We ran r²SCAN+U on ScAlMoO6 in Pbcn and found that its theoretical bandgap is 2.26 eV.
We ran r²SCAN+rVV10 with independent particles and HSE06's gap on TcO3F in P21/c and found that its high-frequency dielectric constant ε∞ in the independent-particle approximation is 4.02, its Abbe number Vd is 19.2, its difference in optical absorption threshold between polarizations is 0.32 eV, its theoretical maximum solar cell efficiency for a film 500 nm thick is 0.0 % and its optical absorption coefficient α at 589 nm is 0.00 per μm.
When HfZrO4 in P-1 is calculated with GW (G₀W₀@r²SCAN), the theoretical bandgap is 5.81 eV.
We ran r2SCAN on ScNbGaC in P-6m2 and found that its dω/dP of the highest-frequency Γ-point mode is 4.28 cm⁻¹ per GPa, its Grüneisen parameter γ of the highest Γ-point mode is 0.98, its pressure coefficient of the highest-frequency Raman mode is 4.28 cm⁻¹ per GPa, its smallest zone-centre mode Grüneisen parameter γi (ω > 50 cm⁻¹) is 0.96, its bulk modulus K under hydrostatic loading is 139 GPa and its ω_max(Γ) without LO-TO splitting is 604 cm⁻¹.
We ran r²SCAN+rVV10 on KCd4P3 in R-3m and found that its net magnetization is 0.00 μ_B/atom.
When Tb2Pd2In in P4/mbm is calculated with r2SCAN, the mean atomic volume is 22.0 A^3/atom.
We ran r²SCAN+rVV10 on LiBeCl3 in C2/m and found that its net magnetization is 0.00 μ_B/atom.
We ran r²SCAN+rVV10 on YRh3Si2 in P6/mmm and found that its ρ is 7.98 g/cm3, its energy relative to the most stable decomposition products is 49 meV atom⁻¹, its cohesive energy per atom is 6.32 eV per atom and its DOS at the Fermi level is 0.25 per eV per atom.
We ran strained cells' stresses (r²SCAN) on CaLaReH6 in F-43m (temperature: 300, bands: hse06, carriers: holes, doping: 19) and found that its longitudinal (P-wave) modulus fed into AMSET is 127 GPa.
When PbGe2S3 in P21/c is calculated with r²SCAN+rVV10 (remark: without LO-TO splitting), the highest optical phonon frequency at Γ is 329 cm⁻¹.
We ran r²SCAN+rVV10 on NaSnSe2 in R-3m and found that its smallest principal value of ħω_p is 2.32 eV, its solar absorptance αs (flat surface) is 68 %, its plasmonic quality factor −ε1/ε2 at 633 nm is 0.00, its reflectance at 633 nm is 27 %, its visible light transmission (VLT) at 10 nm film thickness is 57 % and its absolute reflectance anisotropy between polarizations at 633 nm is 1 points.
We ran r2SCAN on SeO2 in Pmc21 and found that its electronic dielectric constant is 3.28, its lowest optical phonon frequency at Γ is 31 cm⁻¹, its highest zone-centre vibrational frequency including the LO shift is 969 cm⁻¹ and its mean infrared-active phonon frequency is 194 cm⁻¹.